DFT results

Within rev-vdW-DF2, ZrPt2Se6 (C2/m) (-1.2% biaxial strain in the (001) plane) (remark: doubtful: the gap is so narrow that the bands may be inverted) is found to have a m_e* of 0.44 m₀.
Within vdW-DF2, tetragonal Cu5Zn2Al (I4/mmm, no. 139) is found to have a theoretical band gap of 0.00 eV.
tetragonal Cr4Mg (I4/m, no. 87) was studied in DFT-PBEsol (remark: without LO-TO splitting), where its ω_max(Γ) equals 388 cm^-1.
Within HSE06+BSE, trigonal La3LuSc2O9 (P3m1, no. 156) is found to have a RI at 589 nm (incl. excitons) of 2.136.